OsAl in Pm-3m, suspended (110)-oriented film, 2.97 nm in thickness,, number of atomic layers: 14, T: 300 K, transport axis: [001]
functional: RPBE on rescaled r2SCAN geometries
remark: not checked against measurements
G<sub>ball</sub>/W (ΔE<sub>F</sub> = -0.2 eV): 44.9 G₀/nm
G<sub>ball</sub>/W (ΔE<sub>F</sub> = -0.1 eV): 44.3 G₀/nm
G<sub>ball</sub>/W (ΔE<sub>F</sub> = +0.1 eV): 42.7 G₀/nm
G<sub>ball</sub>/W (ΔE<sub>F</sub> = +0.2 eV): 38.1 G₀/nm

tantalum heminitride (Ta<sub>2</sub>N) in P-3m1, suspended (0001)-oriented film, 0.49 nm in thickness,, atomic layers: 3, termination: Ta on N (both faces), unrelaxed first interlayer spacing: 1.26 Å, temperature: 300 K, current direction: [11-20]
functional: RPBE on rescaled r2SCAN geometries
remark: not checked against measurements
ballistic conductance per unit width: 5.57 G₀/nm
area-specific ballistic conductance G<sub>bal</sub>/A: 0.873 ×10¹⁵ S/m²
ballistic conductance per unit area normalised by its bulk value: 1.29
electrical conductivity normalized to the bulk value for the same constant relaxation time: 1.24